Calculated properties

Calculations on In$_{2}$S$_{2}$Se quintuple layer of α-In$_{2}$Se$_{3}$ type (S-In-Se-In-S from the top) (in a form with sixfold metals and the middle anion centred (AbCaB), on the polar form's lattice) with r2SCAN+rVV10 (remark: not checked against measurements) yield a total-energy difference E − E(polar) of -42.03 meV per 5-atom cell.
With HSE06 on r2SCAN geometries, we obtain for an O atom (bonded to 3 Ga at 1.85 to 1.94 Å) (the higher in coupling of 2 such) in amorphous ternary oxide containing indium and gallium in a mole ratio of 1 to 5 (defect-free, quenched sample 5) (remark: such values missed their lab check; a learned potential made the glass) an oxygen-17 quadrupolar coupling C_Q of 6.68 MHz.
With ωB97M-V/C-PCM//B3LYP-D4, we obtain for the aqueous cleavage of the Si-Si bond of Si(NH2)3-SiH3 (a cluster model of silicon-rich nitride) by water (3 further explicit waters, in pure water, associative path) (remark: this method missed its lab check) a relative Gibbs energy of the pre-reactive complex (25 °C, separated reactants as zero) of 23.7 kJ mol⁻¹, a Gibbs energy of activation for TS1 measured from the separated reactants (Si-O formation and H transfer, 25 °C) of 79.7 kJ mol⁻¹, a relative Gibbs energy of intermediate 1 (adduct, 25 °C, separated reactants = 0) of 3.1 kJ mol⁻¹, a relative Gibbs energy of TS2 (Si-Si cleavage, 25 °C, separated reactants = 0) of 49.9 kJ mol⁻¹, a relative Gibbs energy ΔG of INT2 (bond cleaved, incoming group bound to the central atom, 25 °C, separated reactants as zero) of 22.4 kJ mol⁻¹ and a ΔG(separated reactants → H-transfer TS3) at 25 °C of 36.9 kJ mol⁻¹.
Calculations on interstitial hydrogen in amorphous indium gallium zinc oxide (In:Ga:Zn = 4:1:1) with HSE06 (relaxed in HSE06) (remark: a learned potential made the glass; the activation energy is too high, to judge by measurements) yield a sample-to-sample standard deviation of the long-range migration barrier out of the deepest site, charge state +1 of 0.25 eV.
Calculations on an O atom (neighbours In at 2.05 Å (which has 6 O), In at 2.05 Å (6 O), In at 2.11 Å (6 O)) in amorphous In-Ga-Zn oxide (In:Ga:Zn = 3:1:1) (defect-free, quenched sample 7, 1 eV broadening, energy scale calibrated to ZnO's measured peak) with LAK with a full core hole on r2SCAN geometries (remark: such values missed their lab check; a learned potential made the glass) yield an onset energy of the oxygen K-edge NEXAFS spectrum at the 0.25 Mb level of 531.27 eV, a center of mass of the O K-edge XAS spectrum between 528 and 548 eV of 538.39 eV, a X-ray absorption peak energy E$_{p}$ (O K edge, 1st of 2 peaks) of 532.8 eV and an E$_{peak}$ (O K-edge XAS, 2nd of 2 peaks) of 538.2 eV.
With r2SCAN meta-GGA, we obtain for an O atom (neighbours Ga at 1.88 Å (which has 4 O), Ga at 1.90 Å (3 O), Ga at 1.94 Å (4 O); 3.78 Å from the defect) at an O vacancy holding one H (charge 0; as H on metal; the missing O was bonded to 1 Ga and 3 Zn; nearest metals Zn at 1.8 Å, Zn at 2.0 Å, Ga at 2.2 Å, Zn at 2.5 Å and Zn at 3.2 Å) in amorphous In-Ga-Zn-O (In:Ga:Zn = 1:3:6) (remark: a learned potential made the glass; this form is never the stable one in HSE06) a spin-up minus spin-down s-electron count in the atomic PAW sphere of 0.016 electrons and a p-projected spin density integrated over the atomic PAW sphere of 0.074 electrons.
With r2SCAN+rVV10 with HSE06 band edges, we obtain for Sr on the Pb site in galena (PbS) in Fm$\bar{3}$m, #225 (remark: this method missed its lab check) an only stable charge state q of 0.00 e.
With DFT (PBEsol), we obtain for Pbca-type antipolar ZrO$_{2}$ with a cation-site Al fraction of 12.5% and a compensating O-site vacancy fraction of 3.12%, dopants filled successively into adjacent cation planes normal to the polar-phase c axis (stress-free, Zr28Al4O62 cell) (remark: not checked against measurements) a shortest pseudocubic lattice parameter of 4.991 Å, a median of the three pseudocubic lattice parameters of 5.024 Å and a longest pseudocubic axis of 5.197 Å.
Calculations on the reaction Zr(MeCp)2(CH3)* → Zr(MeCp)2* + CH3* on Si-terminated ZrSi2(021) (axes c < a < b) with harmonic transition-state theory on r2SCAN+rVV10//rev-vdW-DF2 (remark: the same calculation in rev-vdW-DF2 missed its lab check on barriers; the barrier may be too low, as DFT didn't follow the whole path) yield a log10(k$_{f}$/s⁻¹) at 200 °C of 7.2, a log10(k$_{f}$/s⁻¹) at 300 °C of 8.3, a log10(k$_{f}$/s⁻¹) at 400 °C of 9.0 and a log10 of the reverse rate constant in s⁻¹ at 300 °C, per site at unit coverages of -3.2.
With TASK on r2SCAN geometries, we obtain for Zn$_{2}$SnO$_{4}$ (P$_{4122}$) doped to 1.5×10²¹ cm⁻³ with Si on the Zn sublattice (6.25% of sites) (periodic array of neutral dopants, site beside 4 O, at the undoped r2SCAN lattice, site symmetry 2, no spin-orbit coupling) (remark: not checked against measurements; another form is close in energy, and other methods may prefer it) a Fermi level position above the conduction band edge of the undoped host in the rigid-band approximation (RBA) at the same electron count of 1.801 eV and a N(E$_{F}$) of the undoped host with rigid bands filled to the same electron concentration of 3.8e+21 per eV per cm³.
With LAK on r2SCAN geometries, we obtain for an In atom (bonded to 4 O; to 5 O without the defect; 2.14 Å from the defect) at an O vacancy with one H 2.7 Å away (charge -1; as H on metal; the missing O was bonded to 3 In; the metals nearest to the vacant site are Ga at 1.6 Å, In at 2.1 Å, In at 2.1 Å, In at 2.2 Å and In at 3.9 Å) in amorphous In-Ga-Zn oxide (In:Ga:Zn = 10:1:1) (remark: such values missed their lab check, which had only other elements; a learned potential made the glass; it may ionize in a larger cell; metals trap two of the electrons, and in HSE06 such forms are almost never as stable as charge +1) a ¹¹⁵In quadrupolar coupling constant C_Q of 208 MHz.
Calculations on a C atom (bonded to 3 H and N) of gaseous N-methylmethanimine (MeNCH2) (isolated molecule) with all-electron r2SCAN ΔSCF on r2SCAN+rVV10 geometries yield a C 1s chemical shift referenced to the carbon atom bonded to 4 H in the free CH$_{4}$ molecule of 0.75 eV.